Simulation summary

| formula | space group | system | functional | remark | overall reaction energy, normalized per atom removed [eV] |
|---|---|---|---|---|---|
| fluorinated β-Ga2O3(010), θ(F) = 11.6 nm⁻² | - | reaction Ga* + 3 F* + 2 Sn(acac)2(g) → Ga vacancy + GaF(acac)2(g) + 2 SnF(acac)(g) at a top Ga atom (originally bonded to 3 F and 2 O), 1.37 nm² surface cell | ωB97M-V//r2SCAN+rVV10 | r2SCAN+rVV10 missed its lab check on which materials etch; the surface is metastable, as it has a lower form | 3.43 |
| fluorinated rutile SnO2(110) surface with F coverage of 9.3 nm⁻² | - | reaction Sn* + 4 F* + 3 Hhfac(g) → Sn vacancy + SnF(hfac)3(g) + 3 HF(g) at a top Sn atom (originally bonded to 5 O and 1 F), 1.29 nm² surface cell | RPBE//r2SCAN+rVV10 | r2SCAN+rVV10 missed its lab check on which materials etch; sensitive to the slab's thickness | 3.42 |
| ScF3(100) at its sixfold site | - | reaction Sc* + 3 F* + 3 CH4(g) → Sc vacancy + Sc(CH3)3(g) + 3 HF(g) at a top Sc atom (originally bonded to 6 F), 1.62 nm² cell | r2SCAN+rVV10 | this method missed its lab check on which materials etch; includes a rearrangement of the surface; the vacancy's form may be peculiar to r2SCAN+rVV10 | 12.72 |
| amorphous AlF3 model | - | reaction Al* + 3 F* + 3 HI(g) → Al vacancy + AlI3(g) + 3 HF(g) at a top Al atom (originally bonded to 5 F), 1.39 nm² surface cell | RPBE//r2SCAN+rVV10 | r2SCAN+rVV10 missed its lab check on which materials etch; one site of one small amorphous model | 3.25 |
| In2O3(s) | Ia-3 | etch reaction 1/2 In2O3(s) + 3 CH3SH(g) → In(SCH3)3(g) + 1.5 H2O(g) | ωB97M-V//r2SCAN+rVV10 | only r2SCAN+rVV10 has a lab check's verdict | 0.77 |
| adatom on Rh(111) | - | reaction Rh* + 2 HCl(g) + 3 CO(g) → RhCl2(CO)3(g) + H2(g) at the added Rh atom (originally bonded to 3 Rh), 1.55 nm² surface cell | rev-vdW-DF2//r2SCAN+rVV10 | not checked against measurements; its electronic state is in doubt; r2SCAN+rVV10's magnetism here may be an artefact | -2.63 |
| HfF4(100) | - | reaction Hf* + 4 F* + Hacnac(g) → Hf vacancy + HfF3(acnac)(g) + HF(g) (acnac = 4-iminopent-2-en-2-olate) at a top Hf atom (originally bonded to 6 F), 1.52 nm² surface cell | RPBE//r2SCAN+rVV10 | r2SCAN+rVV10 missed its lab check on which materials etch | 0.91 |
| CoCl2(10-14) with a single extra CoCl2 formula unit | - | reaction Co* + 2 Cl* + TMEDA(g) → CoCl2(TMEDA)(g) (TMEDA = tetramethylethylenediamine) at the added Co atom (originally bonded to 4 Cl), 1.49 nm² surface cell | HSE06-D3(BJ)//r2SCAN+rVV10 | not checked against measurements | -0.87 |
| CaF2(111) | - | reaction Ca* + 2 F* + 2 Hhfac(g) → Ca vacancy + Ca(hfac)2(g) + 2 HF(g) at a top Ca atom (originally bonded to 7 F), 1.52 nm² surface cell | HSE06-D3(BJ)//r2SCAN+rVV10 | r2SCAN+rVV10 missed its lab check on which materials etch | 4.69 |
| amorphous HfO2 with 6.7×10¹⁴ F atoms/cm² | - | reaction Hf* + 4 F* + 2 Si(CH3)3(OCH3)(g) → Hf vacancy + HfF2(OCH3)2(g) + 2 SiF(CH3)3(g) at a top Hf atom (originally bonded to 5 F and 1 O), 1.19 nm² surface cell | r2SCAN+rVV10 | this method missed its lab check on which materials etch; one patch of a glass that a learned potential made; the surface is metastable, as it has a lower form | 4.03 |
| bulk LaCl3 | P63/m | etch reaction LaCl3(s) + 2 CO(g) → LaCl3(CO)2(g) | HSE06-D3(BJ)//r2SCAN+rVV10 | only r2SCAN+rVV10 has a lab check's verdict | 2.74 |
| NiCl2(s) | R-3m | etch reaction NiCl2(s) + 2 Hhfac(g) → Ni(hfac)2(g) + 2 HCl(g) | ωB97M-V//r2SCAN+rVV10 | only r2SCAN+rVV10 has a lab check's verdict; a structure isn't fully relaxed; another spin state is close in energy | 1.99 |
| Ru bulk crystal | P63/mmc | etch reaction Ru(s) + 5 CO(g) → Ru(CO)5(g) | RPBE//r2SCAN+rVV10 | only r2SCAN+rVV10 has a lab check's verdict | -3.18 |
| fluorinated α-Al2O3 (0001) surface with an F coverage of 10.2 nm⁻² | - | reaction Al* + 3 F* + 2 CH4(g) → Al vacancy + AlF(CH3)2(g) + 2 HF(g) at a top Al atom (originally bonded to 3 F and 3 O), rebuilt surface, 1.37 nm² simulation cell | HSE06-D3(BJ)//r2SCAN+rVV10 | r2SCAN+rVV10 missed its lab check on which materials etch; the starting site has a lower form; the surface has many rebuilt forms, and lower ones may exist | 8.07 |
| amorphous AlOF model | - | reaction Al* + 3 F* + pyridine(g) → Al vacancy + AlF3(py)(g) (py = pyridine) at a top Al atom (originally bonded to 4 F and 2 O), rebuilt surface, 1.39 nm² simulation cell | rev-vdW-DF2//r2SCAN+rVV10 | not checked against measurements; one site of one small amorphous model | 2.83 |
| fluorinated bixbyite Y2O3(111), F areal density 3.1 × 10¹⁴ cm⁻² | - | reaction Y* + 3 F* + 3 CH4(g) → Y vacancy + Y(CH3)3(g) + 3 HF(g) at a top Y atom (originally bonded to 3 O and 3 F), 1.94 nm² surface cell | RPBE//r2SCAN+rVV10 | r2SCAN+rVV10 missed its lab check on which materials etch | 14.16 |
| bulk ZnF2 | P42/mnm | etch reaction ZnF2(s) + HCl(g) → ZnFCl(g) + HF(g) | ωB97M-V//r2SCAN+rVV10 | only r2SCAN+rVV10 has a lab check's verdict | 2.04 |
| bulk MgCl2 | R-3m | etch reaction MgCl2(s) + H(Me2amd)(g) → MgCl(Me2amd)(g) + HCl(g) (Me2amd = N,N'-dimethylacetamidinate) | rev-vdW-DF2//r2SCAN+rVV10 | only r2SCAN+rVV10 has a lab check's verdict | 2.51 |
| adatom on Co(0001) | - | reaction Co* + CH3COOH(g) → Co(CH3COO)(g) + 0.5 H2(g) at the added Co atom (originally bonded to 3 Co), 1.31 nm² surface cell | RPBE//r2SCAN+rVV10 | not checked against measurements; its electronic state is in doubt | 2.49 |
| HfF4(100) | - | reaction Hf* + 4 F* + 2 Sn(acac)2(g) → Hf vacancy + HfF2(acac)2(g) + 2 SnF(acac)(g) at a top Hf atom (originally bonded to 6 F), 1.52 nm² surface cell | ωB97M-V//r2SCAN+rVV10 | r2SCAN+rVV10 missed its lab check on which materials etch | 2.63 |
| bulk ZnO | P63mc | etch reaction ZnO(s) + 2 HCl(g) + NMe3(g) → ZnCl2(NMe3)(g) + H2O(g) | ωB97M-V//r2SCAN+rVV10 | only r2SCAN+rVV10 has a lab check's verdict | -1.09 |
| F-covered monoclinic HfO2(-111), 18.3 F atoms/nm² | - | reaction Hf* + 4 F* + 2 H(Me2amd)(g) → Hf vacancy + HfF2(Me2amd)2(g) + 2 HF(g) (Me2amd = N,N'-dimethylacetamidinate) at a top Hf atom (originally bonded to already come out onto the surface, 6.3 Å from its site, and has 6 F), rebuilt surface, 1.31 nm² simulation cell | r2SCAN+rVV10 | this method missed its lab check on which materials etch; the surface has many rebuilt forms, and lower ones may exist; the surface is metastable, as it has a lower form | 3.50 |
| bulk LaF3 | P-3c1 | etch reaction LaF3(s) + HNMe2(g) → LaF2(NMe2)(g) + HF(g) | r2SCAN+rVV10 | - | 6.07 |
| InF3(s) | R-3c | etch reaction InF3(s) + 2 C2H6(g) → InF(C2H5)2(g) + 2 HF(g) | RPBE//r2SCAN+rVV10 | only r2SCAN+rVV10 has a lab check's verdict | 3.42 |
| MgF2(s) | P42/mnm | etch reaction MgF2(s) + 2 Hacac(g) → Mg(acac)2(g) + 2 HF(g) | RPBE//r2SCAN+rVV10 | only r2SCAN+rVV10 has a lab check's verdict | 1.83 |
| (-111)-oriented β-ZrF4 surface | - | reaction Zr* + 4 F* + HCOOH(g) → Zr vacancy + ZrF3(HCOO)(g) + HF(g) at a top Zr atom (originally bonded to 6 F), 1.80 nm² surface cell | rev-vdW-DF2//r2SCAN+rVV10 | r2SCAN+rVV10 missed its lab check on which materials etch | 2.31 |
| fluorinated monoclinic ZrO2(-111), with 18.0 F per nm² | - | reaction Zr* + 4 F* + HI(g) → Zr vacancy + ZrF3I(g) + HF(g) at a top Zr atom (originally bonded to already come out onto the surface, 6.4 Å from its site, and has 6 F), in a rebuilt form of the surface, 1.33 nm² cell | ωB97M-V//r2SCAN+rVV10 | r2SCAN+rVV10 missed its lab check on which materials etch; the surface has many rebuilt forms, and lower ones may exist; the surface is metastable, as it has a lower form | 2.89 |